{"compound": "Ta₂Si (ditantalum silicide)", "space_group": "I4/mcm, No. 140", "system": "isolated [100] wire in vacuum, 0.83 nm in diameter,, 21-atom Ta₁₄Si₇ repeat unit", "method": "DFT-r2SCAN", "remark": "magnetic here, unlike the bulk, perhaps spuriously", "mean bond-length relaxation (d_relaxed − d_ideal)/d_ideal from the ideal cut [%]": -1.7, "max. NW cross-sectional width (nucleus to nucleus) [Å]": 7.5}